DFT results

Q: What does CCSD(T)//ωB97X-D3(BJ) give for the gas-phase reaction e + CH3CHF → CH3CF + H⁺ + 2e (parent molecule: 1-fluoroethyl radical) (remark: not checked against measurements)?
A: The thermochemical threshold energy at 0 K is 17.31 eV.

Q: What does HSE06 on r2SCAN geometries give for an O atom (bonded to 3 In and 1 Zn; to 2 In and 1 Zn without the defect; 3.29 Å from the defect) at an O vacancy holding one H (charge -1; as H on metal; the missing O was bonded to 2 In and 1 Zn; nearest metals In at 1.9 Å, Zn at 2.2 Å, In at 2.2 Å, Ga at 3.3 Å and Ga at 3.6 Å) in non-crystalline InGaZnO4 (remark: such values missed their lab check; a learned potential made the glass; it may ionize in a larger cell; metals trap two of the electrons, and in HSE06 such forms are almost never as stable as charge +1; includes a lasting rearrangement of the glass)?
A: The quadrupole coupling C_Q of ¹⁷O is 2.03 MHz.

Q: What does r2SCAN+rVV10 give for AlMe3 adsorbed on Ru(0001), with a full layer of H in fcc hollows (coverage 0.99 per nm², intact) (remark: not checked against measurements)?
A: The adsorption energy (against half a free Al2Me6 molecule) is -0.05 eV.

Q: What does LDA give for zinc blende AlN with B on 16.7% of the cation sites (stress-free, one quasi-random Al40B8N48 cell) (remark: not checked against measurements)?
A: The lattice constant a is 4.221 Å.

Q: What does ωB97M-V//ωB97X-D3(BJ) give for gaseous GeN (name: germanium mononitride) (remark: not checked against measurements; unsure, as CCSD(T) disagrees)?
A: The vertical electron affinity is 2.52 eV, the adiabatic electron affinity is 2.61 eV and the anion vertical detachment energy is 2.69 eV.

Q: What does r2SCAN ΔSCF on HSE06 geometries give for a Si atom (bonded to 1 H at 1.53 Å, 1 O at 1.70 Å and 3 Si at 2.43 to 2.53 Å; bonded to the added H; 0.2 Å into the Si from the Si/SiO2 interface at the channel's upper face) at interstitial H (charge -1; 0.9 Å into the amorphous SiO2 from the Si/SiO2 interface at the channel's upper face) in a stack of HfO2/SiO2/Si(001) (remark: atoms' shifts narrowly missed their lab check; one small model of the interface; the frozen core made Si's shifts 12% too large in test molecules)?
A: The core-level Si 2p binding-energy shift (relative to the mean line inside the Si without the defect) is 0.42 eV.

Q: What does rev-vdW-DF2 give for Ir(CH2CCH2)(CO)3* → Ir(CO)3* + CH2CCH2* on Ir(111) (remark: this method puts whole depositions too far uphill)?
A: The reaction energy (each species adsorbed separately) is -0.20 eV.

Task: estimate the r2SCAN result for an In atom (with a share of the trapped electrons; neighbours O at 2.13, 2.21, 2.27 and 2.57 Å; nearest metal In at 3.15 Å; 2.41 Å from the defect) at interstitial H (charge -1; as a hydroxyl; nearest metals In at 2.4 Å, In at 2.7 Å, In at 2.7 Å, In at 2.8 Å and In at 3.0 Å) in amorphous In-Ga oxide (In:Ga = 1:2) (remark: not checked against measurements; a learned potential made the glass; it may ionize in a larger cell; metals trap two of the electrons, and in HSE06 such forms are almost never as stable as charge +1; includes a lasting rearrangement of the glass; without the cell's charged background, about 0.2 eV higher per unit of positive charge; with the core hole its sign may differ).
Answer: initial-state In 1s binding-energy shift (relative to its element's mean in the defect-free film) -0.17 eV and initial-state In 1s binding-energy shift (relative to the same atom without the defect) -0.53 eV

Task: estimate the PBEsol result for a single Mo adatom on the Cu(100) surface whose outermost layer is one-quarter Ta (remark: the same calculation in r2SCAN+rVV10 missed its lab check on metal adatoms; the adatom is metastable, as it's lower once it enters or rearranges the surface; the adatom is partly embedded, or the surface buckles under it; the added element's arrangement is assumed).
Answer: adsorption energy from the free atom (negative if bound) -5.708 eV

Task: estimate the r2SCAN+rVV10//rev-vdW-DF2 result for *CH3CCH → *CH3CC + *H on theta-CuAl2(001) (Al-terminated) (remark: not checked against measurements; the surface itself rearranges).
Answer: reaction energy (each species adsorbed separately) 1.17 eV

Task: estimate the transition-state theory on optB88-vdW//r2SCAN+rVV10 result for tetrakis(dimethylamido)zirconium adsorbed on a full inhibitor layer of (dimethylamino)trimethylsilane (bound by SiMe3(NMe2) + H* → SiC3H9* + C2H7N; 2.8 per nm²) on a-SiO2 slab with 4.1 surface OH per nm² (1.45 nm² cell) (remark: not checked against measurements; one patch of a glass that a learned potential made; the slab has a lower form; with estimated vibrations).
Answer: Arrhenius activation energy of molecular desorption (250 °C) 0.89 eV, log10 of the rate constant of molecular desorption in s⁻¹ (150 °C) 8.3, log10 of the rate constant of molecular desorption in s⁻¹ (250 °C) 10.4 and log10 of the rate constant of molecular desorption in s⁻¹ (350 °C) 11.7

Task: estimate the ωB97X-D3(BJ) result for the transition state of the gas-phase reaction MoH2Cp2 + Si(NH2)4 → MoH2(NHSi(NH2)3)Cp + CpH (singlet path; second reactant: a molecular model of an amino group; surface modeled: silicon nitride) (remark: another of the model's groups binds in the highest saddle, which may lie too low).
Answer: Mo-C distance (breaking bond) 2.85 Å, Mo-C Mayer bond order (breaking bond) 0.46, H-N distance (breaking bond) 1.42 Å, H-N Mayer bond order (breaking bond) 0.31, Mo-N distance (forming bond) 2.14 Å and Mo-N Mayer bond order (forming bond) 0.65

Task: estimate the optB88-vdW//rev-vdW-DF2 result for adsorbed NH2N on Mo(321) (remark: the same calculation in rev-vdW-DF2 missed its lab check).
Answer: formation energy (against NH3(g) and H2(g)) -0.24 eV

Q: What does HSE06 on r2SCAN+rVV10 geometries give for polar orthorhombic (Pca21) Hf0.5Zr0.5O2 with Al on 6.25% of the cation sites and compensating vacancies on 1.56% of the O sites ((111) film at +1% biaxial strain, one quasi-random Hf15Zr15Al2O63 cell) (remark: not checked against measurements)?
A: The calculated band gap (counting any defect levels) is 5.1 eV.

Task: estimate the r2SCAN result for the V_O–In_Hf center in m-HfO2 (on the O site with 3 Hf neighbours at a mean 2.08 Å, net spin 0 μB at charge +1 and 1 μB at charge 0) (remark: one charge is never the lowest (negative U); from an extrapolated curve; such barriers missed their lab check, and real ones can be far lower).
Answer: classical capture barrier from the configuration-coordinate curves (electron capture at charge +1) 0.03 eV

Q: What does PBE0-D3(BJ)/SMD//B3LYP-D4 with no outer waters give for the aqueous conversion of [Bi(C4H4O6)(H2O)5]⁺ (distorted pentagonal bipyramidal, singlet, ligand bound by 1 alcohol O and 1 carboxyl O, protonated at alcohol O and carboxyl O) to [Bi(C4H4O6)(H2O)2]⁺ (square pyramidal, singlet, ligand bound by 1 alcohol O, 1 alcohol OH and 1 carboxyl O, protonated at carboxyl O and coordinated alcohol O) (balanced by liquid water; ligand, in any protonation state: L-tartrate) (remark: not checked against measurements)?
A: The standard Gibbs energy change at 25 °C is 3.6 kJ/mol.

Q: What does r2SCAN-D4//ωB97X-D3(BJ) give for the gas-phase dissociative ionization e⁻ + SiCl3(OAc) → SiCl3 + OAc⁺ (rearranged) + 2 e⁻ (remark: not checked against measurements)?
A: The thermochemical threshold energy at 0 K is 12.49 eV.

Task: estimate the ωB97M-V//ωB97X-D3(BJ) result for gaseous RuO3 (name: ruthenium trioxide).
Answer: vertical ionization energy 11.23 eV

Task: estimate the rev-vdW-DF2 result for gaseous Zn2(C6H12NS2)4 (C6H12NS2 has SMILES CCN(C(=S)[S-])C(C)C) (from the crystal with space group P21/c, 2 formula units per primitive cell).
Answer: dipole moment 0.31 D, lowest harmonic wavenumber 9 cm-1 and mean Zn-S bond length 2.481 Å

Task: estimate the HSE06 on r2SCAN+rVV10 geometries result for sphalerite-structure GaN:(Li,Zr) with 2.08 at.% Li and 4.17 at.% Zr relative to all cations (stress-free, one quasi-random Ga45Zr2LiN48 cell) (remark: not checked against measurements).
Answer: energy relative to the wurtzite phase 30.5 meV per formula unit

Q: What does r2SCAN + defect scattering theory give for TaSi2 [P6222, #180] (remark: not checked against measurements; this defect holds the excess only above a site fraction of about 4e-10 at 400 °C)?
A: The residual resistivity per at.% of excess Ta (dilute limit, with Ta on Si's site as the compensating defect) is 53.3 μΩ cm.

Q: What does PBEsol + Kubo-Greenwood give for randomly located nitrogen interstitial defects (N_i) in IrAl [Pm-3m, #221] (6.1 per 100 lattice sites, begun on the site that a DFT search chose, atoms at rest, averaged over directions) (remark: not checked against measurements; spin-orbit coupling, which is left out, would probably raise it; the interstitials may not be on their most stable site; another site could change it twofold or more; many interstitials left their starting site; a cell changed shape, which a film might not allow; not fully relaxed)?
A: The residual resistivity is 102 μΩ cm and the residual resistivity per defect concentration is 17 μΩ cm per % of sites.

Task: estimate the one-shot HSE06 on r2SCAN+rVV10 orbitals and geometries result for a polar o-phase (Pca21) ZrO2 (100) film with 6 layers of metal ions and vacuum on both sides (polar axis c, with 1 × (O added as a peroxide) on each face per 26 Å² cell) (remark: not checked against measurements; it may have no barrier to the lower form; only metastable).
Answer: surface energy (mean of both faces, relative to the crystal and free O2 at 0 K) 1.5 J/m2, energy relative to the bulk monoclinic (P21/c) phase and free O2 at 0 K 468.7 meV per cation, energy change from the bare film (per O added as a peroxide, taking up O2, negative if favorable) 0.234 eV and change in ionisation energy from the bare film (from the bulk band edge, mean of both faces) -0.10 eV

Task: estimate the r2SCAN result for interstitial P in YAG (Y3Al5O12) [Ia-3d] (remark: the guest may have taken a host atom's site).
Answer: distance from the P atom to its nearest neighbour, Al (charge -3) 2.19 Å

Task: estimate the transition-state theory on rev-vdW-DF2//r2SCAN+rVV10 (no better than guessing on published processes) result for the initial uptake of (2,4-dimethylpentadienyl)(ethylcyclopentadienyl)ruthenium after the inhibitor acetylacetone (enol) (100 Pa; a layer with a one-molecule gap in each cell wherever it stays) on clean Ru(0001) vs. amorphous SiO2 with 4.1 OH/nm² (precursor at 10 Pa) (remark: this method missed its lab check on sticking probabilities; first steps on ideal surfaces, not a film's selectivity; one patch of a glass that a learned potential made; the limits are for a further step that takes 1 s or no time; the slab has a lower form; this approach missed its lab check on selectivity; uptake on Ru(0001) may be too high; uptake on SiO2 is rough).
Answer: lower limit of log10 of the uptake rate on Ru(0001) over that on SiO2 (150 °C) -0.7 and upper limit of log10 of the uptake rate on Ru(0001) over that on SiO2 (150 °C) 8.7

Q: What does r2SCAN ΔSCF on r2SCAN+rVV10 geometries give for a surface Si atom (bonded to 3 Si, and to Ga of the adsorbate; 0.1 Å below the adsorbate-free surface's top heavy atom) beside reacted GaCl3 (split into Ga (on Si) and 3 × Cl (on Si)) on bare Si(100), with buckled dimers (p(2×2)) (coverage 0.85 per nm²) (remark: its lab check passed, but had no case like this; other products may be lower)?
A: The core-level Si 2p3/2 binding energy (from the vacuum level of the adsorbate-free surface, calibrated to one measured line) is 103.81 eV, the core-level Si 2p3/2 binding-energy shift (relative to the substrate's own line) is -0.44 eV, the initial-state part of the Si 2p3/2 shift (relative to the substrate's own line) is -0.41 eV and the final-state (screening) part of the Si 2p3/2 shift (relative to the substrate's own line) is -0.03 eV.

Q: What does HSE06 on r2SCAN+rVV10 geometries give for a free-standing (110) film of 7 cation layers cut from rock salt (Fm-3m) ZnO (bare) (remark: this method missed its lab check; it may have no barrier to the lower form; only metastable; the k-mesh can miss a band edge)?
A: The ionisation energy (from the bulk band edge, mean of both faces) is 6.28 eV.

Q: What does DD-RSH-CAM give for Co_i in zinc-blende ZnTe (remark: a lower state may be missing; this method missed its lab check on levels)?
A: The zero phonon line (electron capture at charge +2) is 2.50 eV, the relaxation energy (electron capture at charge +2) is 0.71 eV, the emission peak if radiative (electron capture at charge +2) is 1.78 eV and the emission width at 300 K (electron capture at charge +2) is 0.46 eV.

Q: What does RPBE ΔSCF on r2SCAN+rVV10 geometries give for an F atom (bonded to Rh of the surface; one of 2 alike) of reacted SF6 (split into F3S (on Rh) and 3 × F (on Rh)) on bare Rh(111) surface (coverage 1.01 per nm²) (remark: its lab check passed, but had no case like this; other products may be lower)?
A: The core-level F 1s binding energy (from the Fermi level, calibrated to one measured line) is 682.82 eV.

Q: What does r2SCAN+rVV10 give for the removal of one surface atom as Pt(g) on clean Pt(111) surface after uptake of 1.2 Br atoms/nm² (0.80 nm² cell) (remark: not checked against measurements; an upper bound; r2SCAN+rVV10's magnetism here may be an artefact)?
A: The removal energy (at the easiest site found, with any ligands taken from the surface) is 6.98 eV.

Task: estimate the r2SCAN ΔSCF on HSE06 geometries result for a Zn atom (bonded to 4 O at 1.93 to 2.16 Å; 2.2 Å from the defect's centre; 6.8 Å into the amorphous InGaZnO4 from the interface) at an O vacancy (charge 0; 6.5 Å into the amorphous InGaZnO4 from the interface) in a stack of amorphous HfO2 on amorphous InGaZnO4 (remark: atoms' shifts narrowly missed their lab check; one small model of the interface).
Answer: core-level Zn 2p binding-energy shift (relative to the mean line inside the amorphous InGaZnO4 without the defect) 0.42 eV

Task: estimate the r2SCAN result for an O atom (bonded to 4 In at 2.06 to 2.51 Å) in non-crystalline In–Ga–Zn oxide with [In]:[Ga]:[Zn] = 3:1:1 (defect-free, quenched sample 3) (remark: such values missed their lab check; a learned potential made the glass).
Answer: quadrupole coupling C_Q of ¹⁷O 2.70 MHz and field-gradient asymmetry η 0.32